Computed values

DFT-r2SCAN run on RhSi (rhodium silicide) (space group Pnma), one Ar atom captured by the Rh monovacancy, Ar in V_Rh (3 Rh, 5 Si nearby), displaced host Si, solution energy with vacancy formation, μ_Ar = Ar gas, μ_Rh = elemental Rh (remark: not checked against measurements) finished: solution energy without ZPE correction = 8.48 eV, zero-point-corrected energy of solution ΔE_sol = 8.52 eV
RPBE on r2SCAN geometries run on Mo3Si (trimolybdenum silicide) (space group Pm-3n), Na interstitial (remark: not checked against measurements) finished: heat of solution of Na from bulk sodium = 9.44 eV
r2SCAN on r2SCAN+rVV10 geometries run on vitreous La2Si2O7, one N2 molecule, lowest-energy solute site in one amorphous cell, centred 2.59 Å from the nearest atom of the solute-free host, minimum solute–host separation r(N–O) = 2.62 Å (remark: not checked against measurements; a learned potential made the glass; a lower site may be missing) finished: gas insertion energy E_ins (w.r.t. the free gas, negative for binding) = 0.43 eV
HSE06 on r2SCAN geometries run on extra iridium atom in sp² amorphous BN, charge state +1, EF at midgap, averaged over the lowest-energy site of each cell (remark: not checked against measurements; the glass is a bond-switching model; the guest binds to a flaw of the glass in some cells; the glass settled further in some cells) finished: solution energy with a gas-phase Ir atom as reference = -3.82 eV
PBEsol on r2SCAN geometries run on VN (vanadium nitride) (space group P-6m2), substitutional Ca on the vanadium site, element-rich limits at μi = μi(pure element) or where a vacancy formation energy reaches zero, other compounds neglected (remark: not checked against measurements; a structure wasn't relaxed in its final electronic state) finished: solution energy of Ca under V-rich conditions, relative to bulk Ca = 4.99 eV, solution energy of Ca under N-rich conditions, relative to bulk Ca = 2.23 eV
DFT-r2SCAN run on extra La atom in amorphous SiOₓ with x = 1.75, charge state +3, EF at midgap, averaged over the lowest-energy site of each cell (remark: not checked against measurements; the glass is a bond-switching model) finished: insertion energy relative to bulk La = 1.99 eV, solution energy with a gas-phase La atom as reference = -1.94 eV
DFT-r2SCAN run on La atom inserted into amorphous Ti35Al15N50, largest-void insertion with ionic relaxation, mean of the per-site values (remark: not checked against measurements; a learned potential made the glass; an estimate, as the glass settled further at some sites) finished: insertion energy relative to bulk La = -0.28 eV
r2SCAN+rVV10 on r2SCAN geometries run on Co atom inserted into amorphous La2O3, q = 0, average of the lowest-energy sites of the cells (remark: not checked against measurements; a learned potential made the glass; charge or spin leaves the guest in some cells; the glass settled further in some cells) finished: insertion energy relative to bulk Co = 1.30 eV, solution energy with a gas-phase Co atom as reference = -3.59 eV
PBEsol on r2SCAN geometries run on Ta2N (space group P-31m), Zr on Ta's site (remark: not checked against measurements) finished: dissolution energy of Zr with elemental bulk Zr and Ta as reference states = -0.59 eV
DFT-r2SCAN run on an extra P atom in amorphous Ni60Nb40, relaxed from the largest voids, mean over sites (remark: not checked against measurements; a learned potential made the glass) finished: insertion energy relative to bulk P = -1.75 eV, transition-state solution energy for the easiest hop, relative to bulk phosphorus = -0.65 eV
RPBE on rescaled r2SCAN geometries run on IrSi (iridium monosilicide) (space group Pnma), S interstitial, most stable interstitial site, S with 1 Si + 3 Ir neighbours, Si host atoms relaxed away from ideal sites, relative to gas-phase S2 (remark: not checked against measurements) finished: solution energy without ZPE correction = 2.42 eV, solution energy with zero-point vibrational energy (ZPVE) evaluated at the r2SCAN level = 2.49 eV
PBEsol on r2SCAN geometries run on ZrSi2 (zirconium disilicide) (space group Cmcm), substitutional Au on the Zr site, element-rich limits at μi = μi(pure element) or where a vacancy formation energy reaches zero, other compounds neglected (remark: not checked against measurements) finished: solution energy of Au under Zr-rich conditions, relative to bulk Au = 4.05 eV, solution energy of Au under Si-rich conditions, relative to bulk Au = 1.77 eV
PBEsol on rescaled r2SCAN geometries run on Ti2N (dititanium nitride) (space group P42/mnm), S interstitial, most stable site, S replaces N and kicks it off its lattice site, S bonded to 6 Ti, displaced N off-lattice, S from H2S releasing H2 (remark: not checked against measurements; the lowest interstitial has a host atom off its site, which may take a high barrier to reach; in the undisturbed crystal it would dissolve less, bind to vacancies more strongly and perhaps move faster) finished: solution energy without ZPE correction = -0.05 eV, solution energy with zero-point vibrational energy (ZPVE) evaluated at the r2SCAN level = -0.10 eV
DFT-r2SCAN run on Ni2Al3 (space group P-3m1), substitutional Mn on the Ni site (remark: not checked against measurements) finished: dissolution energy of Mn with elemental bulk Mn and Ni as reference states = 1.73 eV
PBEsol on r2SCAN geometries run on RuTi (space group Pm-3m), substitutional Zn on the Ru site, element-rich limits at μi = μi(pure element) or where a vacancy formation energy reaches zero, other compounds neglected (remark: not checked against measurements) finished: solution energy of Zn under Ru-rich conditions, relative to bulk Zn = 1.34 eV, solution energy of Zn under Ti-rich conditions, relative to bulk Zn = -0.17 eV
DFT-r2SCAN run on WSi2 (tungsten disilicide) (space group I4/mmm), one S atom captured by the W monovacancy, S uptake from H2S with H2 evolution, at a site bordered by 5 Si, counting the cost of creating the vacancy by moving one W to its elemental phase (remark: not checked against measurements; vacancy energies converge slowly with the cell's size in this crystal) finished: solution energy without ZPE correction = 5.52 eV, zero-point-corrected energy of solution ΔE_sol = 5.44 eV
DFT-r2SCAN run on AuAl2 (purple plague) (space group Fm-3m), substitutional Y on the Au site, element-rich limits at μi = μi(pure element) or where a vacancy formation energy reaches zero, other compounds neglected (remark: not checked against measurements) finished: solution energy of Y under Au-rich conditions, relative to bulk Y = 3.16 eV, solution energy of Y under Al-rich conditions, relative to bulk Y = 1.71 eV
r2SCAN+rVV10 on rescaled r2SCAN geometries run on Ti5Si3 (pentatitanium trisilicide) (space group P63/mcm), S interstitial, energetically favored site, sulfur surrounded by 6 Ti, supplied by H2S decomposition giving off H2 (remark: not checked against measurements) finished: solution energy without ZPE correction = -3.16 eV, solution energy with zero-point vibrational energy (ZPVE) evaluated at the r2SCAN level = -3.23 eV
optB86b-vdW on r2SCAN geometries run on Hf (hafnium) (space group P63/mmc), substitutional Li dopant (remark: not checked against measurements) finished: heat of solution of Li from bulk lithium = 0.78 eV
DFT-r2SCAN run on ZrB2 (zirconium diboride) (space group P6/mmm), substitutional Os on the B site (remark: not checked against measurements; may not be converged with the cell's size) finished: dissolution energy of Os with elemental bulk Os and B as reference states = 6.38 eV
DFT-r2SCAN run on IrAl (space group Pm-3m), Cu on Ir's site (remark: not checked against measurements; the ideal crystal is unstable in this method; may not be converged with the cell's size) finished: dissolution energy of Cu with elemental bulk Cu and Ir as reference states = 1.28 eV
DFT-r2SCAN run on TaN (tantalum nitride) (space group P-6m2), one Ar atom captured by the N monovacancy, Ar surrounded by 6 Ta and 8 N, including the cost of creating the vacancy, relative to gas-phase Ar and pure elemental N (remark: not checked against measurements) finished: solution energy without ZPE correction = 14.46 eV, zero-point-corrected energy of solution ΔE_sol = 14.54 eV
PBEsol on r2SCAN geometries run on Pt atom inserted into amorphous InGaZnO4, charge state +4, EF at midgap, averaged over the lowest-energy site of each cell (remark: not checked against measurements; a learned potential made the glass) finished: insertion energy relative to bulk Pt = 0.92 eV, solution energy with a gas-phase Pt atom as reference = -5.49 eV
r2SCAN+rVV10 on r2SCAN geometries run on Ir atom inserted into amorphous LaAlO3, charge state +1, EF at midgap, averaged over the lowest-energy site of each cell (remark: not checked against measurements; a learned potential made the glass) finished: insertion energy relative to bulk Ir = 2.75 eV, solution energy with a gas-phase Ir atom as reference = -4.82 eV